TaNb3AsBi3 (Pmm2), uniaxially strained by +2.4% along [010]
functional: GGA-PBEsol
volume: 21.2 Å³ per atom